1. (11-20)-oriented CoNiCu₂ surface (R-3m), 6.2 Å thick film: EAM (force field) E_surf 1.93 J/m2
2. (110)-oriented BaYIn₂ surface (P4/mmm), 11.0 Å thick film: LDA (remark: doubtful: it includes the strain energy of another functional's geometry) E_surf 0.75 J/m2
3. (001)-oriented CaNiSi₂ surface (Cmcm), 3.9 Å thick film: r²SCAN E_surf 1.31 J/m2
4. (100)-oriented SrMoNiP₂ surface (I-4m2), 3.9 Å thick film: HSE06 (remark: doubtful: it includes the strain energy of another functional's geometry) E_surf 1.15 J/m2
5. (100)-oriented Ir₃Co surface (Imm2), 5.4 Å thick film: HSE06 (remark: doubtful: it includes the strain energy of another functional's geometry) E_surf 3.13 J/m2
6. (110)-oriented CuSbS₂ surface (C2/c), 14.7 Å thick film: r²SCAN (remark: doubtful: it includes the strain energy of another functional's geometry) E_surf -0.07 J/m2
7. (11-20)-oriented TaWMo₂P₄ surface (P3m1), 6.4 Å thick film: PET-OMat-S (machine-learned potential) E_surf 2.26 J/m2
8. (100)-oriented NbPtPd₄ surface (Cmmm), 3.9 Å thick film: PBEsol E_surf 2.16 J/m2
9. (101)-oriented Mg₂La₃In surface (P4/mmm), 14.8 Å thick film: r2SCAN+SOC E_surf 0.89 J/m2
10. (100)-oriented InSnBi surface (I4mm), 3.6 Å thick film: HSEsol (remark: doubtful: it includes the strain energy of another functional's geometry) E_surf 0.44 J/m2
11. (101)-oriented Nb₅Ga₃ surface (I4/mcm), 4.5 Å thick film: HSE06 (remark: doubtful: it includes the strain energy of another functional's geometry) E_surf 2.15 J/m2
12. (100)-oriented Pu₂Ni₂In surface (P4/mbm), 14.2 Å thick film: PBEsol (remark: not the ground state) E_surf 1.46 J/m2
13. (001)-oriented FePTe surface (P2₁/c), 8.2 Å thick film: MACE-MPA-0 (machine-learned potential) E_surf 0.80 J/m2
14. (0001)-oriented Ti₃AsSe₃ surface (P6₃/m), 8.8 Å thick film: HSE06 (remark: doubtful: it includes the strain energy of another functional's geometry) E_surf 0.95 J/m2
15. (10-10)-oriented Sc₄PdNi₂Zn surface (R-3m), 6.5 Å thick film: PBEsol E_surf 1.59 J/m2
16. (101)-oriented ordered PbSe₀.₅Te₀.₅ surface (P4/nmm), 8.4 Å thick film: HSE06 E_surf 0.25 J/m2